Calculated properties

formula, symmetry, case, functional, remark, result, experimental value
trigonal TaWCN, "P31m, #157", -, PET-OMAD-S (machine-learned potential), -, formation energy -0.7 eV/atom, -
tetragonal Sr2TiSnO6, "I4/m, #87", uniaxially strained by -0.8% along [100], rigid-ion Morse (force field), doubtful: this method may have relaxed the cell to another structure than the given one, E_strained − E_unstrained 0.610 meV atom⁻¹; uniaxial stress σ (positive in tension) -1.916 GPa, -
rhombohedral In4NPSb2, "R3m, #160", 1 GPa, r²SCAN, -, calculated energy band gap 0.0 eV, -
monoclinic Sn2Ge2SSe3, "Pm, #6", -, rev-vdW-DF2, -, formation energy -0.4 eV/atom, -
RbLiH2, P4/mmm, -, GGA-PBE, -, formation energy 0.0 eV/atom, -
tetragonal BaMn2Sb2, "I4/mmm, #139", uniaxially strained by -1.2% along [110], MACE-MPA-0 (machine-learned potential), not the ground state, volume per atom 26 Å³/atom, -
Ti4Si3Ge, P2/m, -, GGA-PBE, -, compression modulus 126 GPa, -
monoclinic NbReS2Te2, "Pm, #6", -, PBE+D3(BJ), -, mean Nb-site bond distance (CN = 6) 2.633 angstrom, -
ceria (CeO2), -, -, MACE-MPA-0 (machine-learned potential), -, relative energy (anatase structure taken as zero) -150.2 meV atom⁻¹, -
As2Se3, C2/m, -, r2SCAN+D3(BJ), without LO-TO splitting, top zone-centre optical mode 252 cm⁻¹, -
InSe, -, "atomically thin sheet, biaxially strained in plane by +2.4%", GGA-PBE, -, effective mass of electrons 0.17 m0, -
Hf2ZrTaO8, Pmm2, +1% biaxial strain in the (001) plane, GGA-PBE, doubtful, "near-Fermi-level density of states (DOS, window half-width ≈ 0.4 eV) 0.290 states/eV per atom", -
tetragonal MgLa2O4, "I4/mmm, #139", uniaxially strained by +0.8% along [110], GGA-PBE, -, volume per atom 14 Å³/atom, -
orthorhombic SnSiO4, "F222, #22", -, HSE, -, calculated lowest direct bandgap 4.262 eV, -
tetragonal LuTaO4, "P-4m2, #115", 1.5 GPa, GGA-PBEsol, -, lattice parameter a 3.521 angstrom; c-axis length 5.207 angstrom; density 10.80 g cm⁻³; average nearest-neighbor distance 2.066 angstrom; shortest O–neighbor distance in the first coordination shell 2.011 angstrom; maximum distance from O to its first-shell neighbors 2.530 angstrom, LuTaO4 (phase not stated) at ambient pressure: density 9.75 g/cm³
monoclinic ZrPt2NiSi4, "Pm, #6", "uniaxial [001] strain of +2.4%, laterally clamped", GGA-PBEsol, -, average nearest-neighbor distance 2.437 angstrom; shortest Zr–neighbor distance in the first coordination shell 2.592 angstrom; maximum distance from Zr to its first-shell neighbors 2.977 angstrom, -
cubic AlN, "F-43m, #216", uniaxially strained by -1% along [001], GGA-PBEsol, -, average ε∞ 4.634; isotropically averaged refractive index n(λ → ∞) 2.153; optical anisotropy Δn (ne − no) 0.003, "unstrained AlN (phase not stated): refractive index 2.2 (single crystal, approximate, nearly constant over 400-600 nm); unstrained AlN (zinc blende, F-43m): electronic permittivity 4.2"
tetragonal Cs2Rb2Cl3Br, "P4mm, #99", -, GGA-PBE, -, G_Hill 6.75 GPa; Young's modulus E in the Hill approximation 17.54 GPa; elastic stiffness coefficient c11 23.54 GPa; elastic stiffness coefficient c12 14.82 GPa; elastic stiffness coefficient c13 5.17 GPa, -
cubic PtNi3, "Pm-3m, #221", lattice parameters set to MnNi3 values, GGA-PBEsol, doubtful, net spin moment 0.5 Bohr magnetons per atom, "unstrained PtNi3 (Cu3Au type (L1_2), ordered, Pm-3m): saturation moment per atom 0.38 μB (annealed, ordered; extrapolated to 0 K)"
rhombohedral GeSi7, "R3, #146", under biaxial strain of -0.5% in the (0001) plane, Tersoff (force field), -, volume per atom 19 Å³/atom, -
CsCl-type PdLi, Pm-3m, -, GGA-PBEsol, without LO-TO splitting, top zone-centre optical mode 396 cm⁻¹, -
MoRu, P4/mmm, -, r²SCAN, -, "near-Fermi-level density of states (DOS, window half-width ≈ 0.2 eV) 1.006 states/eV per atom; mean Fermi velocity ⟨vF⟩ 6.261 10⁵ m/s", -
monoclinic Zn2InAl3O8, "Cm, #8", -, GGA-PBEsol, -, formation energy -2.2 eV/atom, -
wurtzite BeS, P63mc, at 10 GPa, HSE06@PBE, -, calculated energy band gap 4.3 eV, BeS (F-43m) at ambient pressure: band gap 5.5 eV